Calculated properties

compound	method	remark	thermochemical onset at 0 K [eV]
gas-phase dissociative electron attachment e⁻ + BBr3(SMe2) → BBr2(SMe2) + Br⁻	ωB97M-V//ωB97X-D3(BJ)	not checked against measurements	0.71